formula, symmetry, functional, remark, formation energy [eV per atom]
In3AlN2P2, Cm, HSE06, doubtful: it includes the strain energy of another functional's geometry, -0.1
NbIr2Al5, I4/mmm, revTPSS, doubtful: it includes the strain energy of another functional's geometry, -0.6
TiZrCN, R3m, MS-PBEl, -, -1.3
Ta2Sn3Te10, P-3m1, vdW-DF3-opt1, doubtful: it includes the strain energy of another functional's geometry, -0.1
Zn3MgO, Pm-3m, r2SCAN, -, -0.1
FeNiAs, P-62m, TPSS, not the ground state; doubtful, -0.1
Hf5PbSe8, C2/m, rVV10, -, -0.9
TaMoPt8, Cmmm, r2SCAN, -, -0.3